First-principles data

compound  system  theory  remark  adsorption energy (negative if bound) [eV]
TaCl5 adsorbed on hydroxylated monoclinic HfO2(-111), with 2.3 terminal OH, 2.3 bridging OH and 2.3 H2O per nm²  coverage 0.76 per nm², intact  rev-vdW-DF2//r2SCAN+rVV10  not checked against measurements; a bond of the surface opens  -2.18